Calculated properties

compound & space group & case & functional & remark & net spin moment of the cell [μB] & largest spin moment on one atom [μB] \\
\hline
Al5InAs6 & P3m1 & neutral vacancy on the aluminum sublattice (site 3 of 5), 48-atom supercell & LDA & doubtful: the moment doesn't fit the electron count, so bands are partly filled on this k-mesh & 0.758 & 0.264 \\
AlBN2 & Cm & neutral interstitial boron, 32-atom supercell & r2SCAN & - & 1 & 0.253 \\